r2SCAN on r2SCAN+rVV10 geometries run on clean (100) facet of the cubic polymorph of TaN (distorted structure), surface Ta atom (bonded to 5 N, and to F of the adsorbate; 0.5 Å below the adsorbate-free surface's top heavy atom; one of 2 alike) beside reacted XeF2 (split into Xe (on Ta) and 2 × F (on Ta)), surface coverage 0.65 nm⁻² (remark: the thin slab distorts; the surface is metastable, as it has a lower form; other products may be lower) finished: ground-state partial charge on Ta from Bader analysis = 2.17 e, q_Bader(Ta) with the core hole (hole charge included) = 1.68 e, initial-state Ta 4f7/2 CLS range over like atoms (max − min) = 0.13 eV